chalcopyrite MgSiP2 (space group I-42d) was studied in a learned potential, harmonic, on a structure that the potential relaxed and DFT didn't, where its MLIP-predicted lowest ω_opt(Γ) (< 0 if imaginary) equals 129 cm-1, its highest zone-centre mode wavenumber from an ML force field neglecting LO/TO splitting equals 496 cm-1, its lowest vibrational wavenumber among modes that double the unit cell (machine-learned force field, negative when imaginary) equals 86 cm-1, its MLIP minimum phonon frequency ω_min (negative if imaginary, otherwise 0) equals 0 cm-1, its upper limit of the phonon spectrum predicted by an ML potential equals 538 cm-1 and its average phonon frequency from a machine-learning interatomic potential equals 302 cm-1.
Bi2SiO5 (space group Cmc2_1) was studied in a learned potential, harmonic, on a structure that the potential relaxed and DFT didn't, where its MLIP-predicted lowest ω_opt(Γ) (< 0 if imaginary) equals 51 cm-1, its highest zone-centre mode wavenumber from an ML force field neglecting LO/TO splitting equals 1060 cm-1, its lowest vibrational wavenumber among modes that double the unit cell (machine-learned force field, negative when imaginary) equals 22 cm-1, its MLIP minimum phonon frequency ω_min (negative if imaginary, otherwise 0) equals 0 cm-1, its upper limit of the phonon spectrum predicted by an ML potential equals 1094 cm-1 and its average phonon frequency from a machine-learning interatomic potential equals 372 cm-1.
SnTl2Sb2Se6 (space group P-3) was studied in a learned potential, harmonic, on a structure that the potential relaxed and DFT didn't, where its MLIP-predicted lowest ω_opt(Γ) (< 0 if imaginary) equals 33 cm-1, its highest zone-centre mode wavenumber from an ML force field neglecting LO/TO splitting equals 237 cm-1, its lowest vibrational wavenumber among modes that double the unit cell (machine-learned force field, negative when imaginary) equals -8 cm-1, its MLIP minimum phonon frequency ω_min (negative if imaginary, otherwise 0) equals -8 cm-1 and its upper limit of the phonon spectrum predicted by an ML potential equals 248 cm-1.
Within a learned potential, harmonic, on a structure that the potential relaxed and DFT didn't, Y5Ge6 (space group Cmmm) (element: Y) is found to have a MLIP-predicted lowest ω_opt(Γ) (< 0 if imaginary) of 26 cm-1, a highest zone-centre mode wavenumber from an ML force field neglecting LO/TO splitting of 266 cm-1, a lowest vibrational wavenumber among modes that double the unit cell (machine-learned force field, negative when imaginary) of -17 cm-1, a MLIP minimum phonon frequency ω_min (negative if imaginary, otherwise 0) of -17 cm-1 and an upper limit of the phonon spectrum predicted by an ML potential of 269 cm-1.
Heusler TiFe2Si was studied in a learned potential, harmonic, on a structure that the potential relaxed and DFT didn't, where its MLIP-predicted lowest ω_opt(Γ) (< 0 if imaginary) equals 308 cm-1, its highest zone-centre mode wavenumber from an ML force field neglecting LO/TO splitting equals 345 cm-1, its lowest vibrational wavenumber among modes that double the unit cell (machine-learned force field, negative when imaginary) equals 196 cm-1, its MLIP minimum phonon frequency ω_min (negative if imaginary, otherwise 0) equals 0 cm-1, its upper limit of the phonon spectrum predicted by an ML potential equals 451 cm-1 and its average phonon frequency from a machine-learning interatomic potential equals 288 cm-1.
Within a learned potential, harmonic, on a structure that the potential relaxed and DFT didn't, GeP2S6 (space group R3) is found to have a MLIP-predicted lowest ω_opt(Γ) (< 0 if imaginary) of 103 cm-1, a highest zone-centre mode wavenumber from an ML force field neglecting LO/TO splitting of 578 cm-1, a lowest vibrational wavenumber among modes that double the unit cell (machine-learned force field, negative when imaginary) of 29 cm-1, a MLIP minimum phonon frequency ω_min (negative if imaginary, otherwise 0) of 0 cm-1, an upper limit of the phonon spectrum predicted by an ML potential of 611 cm-1 and an average phonon frequency from a machine-learning interatomic potential of 280 cm-1.
Within a learned potential, harmonic, on a structure that the potential relaxed and DFT didn't, Rh2BaGe4S6 (space group Pbca) is found to have a MLIP-predicted lowest ω_opt(Γ) (< 0 if imaginary) of 24 cm-1, a highest zone-centre mode wavenumber from an ML force field neglecting LO/TO splitting of 427 cm-1, a lowest vibrational wavenumber among modes that double the unit cell (machine-learned force field, negative when imaginary) of 15 cm-1, a MLIP minimum phonon frequency ω_min (negative if imaginary, otherwise 0) of 0 cm-1, an upper limit of the phonon spectrum predicted by an ML potential of 429 cm-1 and an average phonon frequency from a machine-learning interatomic potential of 222 cm-1.
SrLi2P2 (space group I4/mmm) (element: Sr) was studied in a learned potential, harmonic, on a structure that the potential relaxed and DFT didn't, where its MLIP-predicted lowest ω_opt(Γ) (< 0 if imaginary) equals 137 cm-1, its highest zone-centre mode wavenumber from an ML force field neglecting LO/TO splitting equals 434 cm-1, its lowest vibrational wavenumber among modes that double the unit cell (machine-learned force field, negative when imaginary) equals 86 cm-1, its MLIP minimum phonon frequency ω_min (negative if imaginary, otherwise 0) equals 0 cm-1, its upper limit of the phonon spectrum predicted by an ML potential equals 476 cm-1 and its average phonon frequency from a machine-learning interatomic potential equals 264 cm-1.